1. bare ruthenium (0001) substrate, band of the in-plane vibration of H bonded to three Ru (the higher in wavenumber of 2 such; one mode per cell) at the reacting site after the step EtSH → SEt* + H* (EtSH dissociates at a bond to H), 1.0 nm² cell: r2SCAN+rVV10 (remark: not checked against measurements; the product may have lower forms) IR band intensity per simulation cell (electric field along the surface normal) 0.6 km/mol
2. the reaction Zr(C2H5)F3* → Zr(C2H4)F3* + H* on Al-terminated D023-ZrAl3(110): RPBE//rev-vdW-DF2 (remark: the barrier may be too low, as DFT didn't follow the whole path) intrinsic activation energy of the surface step, from the adsorbed reactant 0.46 eV
3. C-substituted BP (F-43m, B-site dopant fraction 3.12%, dopant concentration 1.3×10²¹ cm⁻³), periodic array of neutral dopants, at the undoped r2SCAN lattice, no spin-orbit coupling: LAK on r2SCAN geometries (remark: not checked against measurements) ε_F − ε_c for the undoped host with a jellium background at matched electron concentration 0.297 eV
4. amorphous gallium zinc oxide with an atomic Ga:Zn ratio of 1:5, O atom (bonded to 1 Ga and 2 Zn; to 2 Ga and 2 Zn without the defect; 3.96 Å from the defect) at interstitial H (charge +1; as a hydroxyl; nearest metals Zn at 2.4 Å, Ga at 2.5 Å, Zn at 2.6 Å, Zn at 2.6 Å and Zn at 2.8 Å): r2SCAN (remark: such values missed their lab check; a learned potential made the glass; includes a lasting rearrangement of the glass) oxygen-17 quadrupolar coupling C_Q -2.23 MHz, electric field gradient asymmetry parameter 0.71
5. indium phosphide InP, O–O defect pair (O_P–O_P), charge +1, spin 1/2, about Cs symmetry, nucleus: P with 4 In at 2.55 to 2.62 Å, 2.62 Å from the atom with the most spin, mean of 2 alike: HSE06 (remark: this charge is never the stable one; the isotropic part lacks core polarization) isotropic ³¹P hyperfine coupling constant 165 MHz, anisotropic part of the ³¹P hyperfine tensor, (A∥ − a_iso)/2 37.2 MHz
6. ordered Hf0.5Zr0.5O2 (space group P2_1, No. 4), Er at the Zr position (Er_Zr), an ordered alloy: DD-RSH-CAM (remark: this method missed its lab check) most positive stable charge state 1 e, lowest thermodynamically stable charge state -1 e
7. SiO2 on InGaZnO4 (both amorphous, model 2), Ga atom (bonded to 3 O at 1.82 to 1.96 Å and 1 N at 1.91 Å; bonded to the added N; 4.1 Å into the amorphous InGaZnO4 from the interface) at an O vacancy with added N (charge +1; 2.2 Å into the amorphous InGaZnO4 from the interface) in a stack: r2SCAN ΔSCF on HSE06 geometries (remark: atoms' shifts narrowly missed their lab check; one small model of the interface; includes a wider rearrangement of the stack; atoms move off their sites) Ga 2p binding energy shift relative to the average inside the defect-free amorphous InGaZnO4 0.34 eV
8. gas-phase dissociative electron attachment e⁻ + TeMePh → TePh + CH3⁻: B2GP-PLYP-D3(BJ)//ωB97X-D3(BJ) (remark: not checked against measurements) 0 K thermochemical limit for the reaction 2.16 eV
9. 3C-SiC (space group F-43m, No. 216), B–B defect pair (B_Si–B_Si), 3C polytype, charge 0, Cs symmetry, local vibrational mode: the 3rd highest of 4, mostly of atoms other than the defect's B and B, in a phonon gap: HSE06 at r2SCAN's lattice (remark: its lab check passed, but had no case like this) vibrational frequency in the harmonic approximation 690 cm⁻¹
10. clean monoclinic ZrO2(-111) surface, Cl atom (in Cl5W; bonded to W; Cl-W 2.31 Å) of reacted WCl6 (split into Cl5W (on O and Zr) and Cl (on Zr)), coverage 0.75 per nm²: r2SCAN ΔSCF on r2SCAN+rVV10 geometries (remark: its lab check passed, but had no case like this; other products may be lower; less sure, as electrons probably drifted into a level that the hole pulls down) Cl 2p3/2 BE (vs. E_vac of the adsorbate-free surface, one-point calibration to experiment) 204.22 eV
11. gaseous AlMe(NHtBu), name: (tert-butylamido)(methyl)aluminium: binary-encounter-Bethe (BEB) theory on Hartree-Fock orbitals with an ωB97M-V threshold (remark: this method missed its lab check) maximum total electron ionization cross section σ_max 19.1 Å²
12. Hf0.5Zr0.5O2:(Ge,Ce) in the polar Pca2₁ phase, on 3.12% and 3.12% of cation sites respectively, stress-free, one quasi-random Hf15Zr15GeCeO64 cell, single domain, axis 1 the long one and 3 along the polarization as counted from fluorite: LDA (remark: not checked against measurements) stiffness matrix element C44 87 GPa, stiffness matrix element C55 88 GPa, stiffness matrix element C66 126 GPa